Calculated properties

CaMgLaGa in F-43m by r²SCAN → lattice constant a 7.636 Å, density 4.073 g/cm³, mean distance to the nearest neighbour 3.306 Å
scheelite-type BaWO4 in I41/a by HSE → lattice constant a 5.655 Å, lattice constant c 12.73 Å, density 6.283 g/cm³, mean distance to the nearest neighbour 1.940 Å, mean distance from Ba to its 8 nearest neighbours 2.782 Å [lab value: a = 5.6, c = 12.639 Å (H0_4 type, tetragonal, X-ray diffraction), density 6.35 g/cm³ (tetragonal)]
In2ZrF6 in P-3m1, no. 164, (0001) plane strained biaxially by -3.6% by r2SCAN+rVV10 → lattice constant a 5.878 Å, lattice constant c 5.075 Å, density 4.755 g/cm³, mean distance to the nearest neighbour 2.118 Å, shortest distance from In to its first shell of neighbours 2.478 Å, longest distance from In to its first shell of neighbours 2.478 Å
V4Cr in R-3m by r²SCAN → lattice constant a 4.152 Å, lattice constant c 12.87 Å, density 6.635 g/cm³, mean distance to the nearest neighbour 2.512 Å
ScAlO3 in P21/m, +3% biaxial strain in the (100) plane by r²SCAN → lattice constant a 5.038 Å, lattice constant b 3.333 Å, lattice constant c 7.657 Å, density 3.272 g/cm³, mean distance to the nearest neighbour 1.861 Å, shortest distance from O to its first shell of neighbours 1.762 Å [lab value: unstrained ScAlO3 (perovskite, Pnma): density 4.28 g/cm³]
FeAsTe in P21/c, -3% uniaxial strain along [010] by HSE → lattice constant a 6.179 Å, lattice constant b 5.926 Å, lattice constant c 6.210 Å, density 8.301 g/cm³, mean distance to the nearest neighbour 2.370 Å, shortest distance from Te to its first shell of neighbours 2.508 Å [lab value: unstrained FeAsTe (arsenopyrite type, P21/c): density 7.98 g/cm³ (298 K, X-ray density)]
Zn2PBr in I-42d, -1% uniaxial strain along [001] by r²SCAN → lattice constant a 5.730 Å, lattice constant c 11.39 Å, density 4.290 g/cm³, mean distance to the nearest neighbour 2.385 Å, shortest distance from P to its first shell of neighbours 2.272 Å, longest distance from P to its first shell of neighbours 2.272 Å
ordered Mg0.8Zn0.2S0.4Se0.6 in Imm2, no. 44 by r²SCAN → lattice constant a 4.085 Å, lattice constant b 20.43 Å, lattice constant c 5.770 Å, density 3.197 g/cm³, mean distance to the nearest neighbour 2.450 Å, mean distance from Se to its 4 nearest neighbours 2.546 Å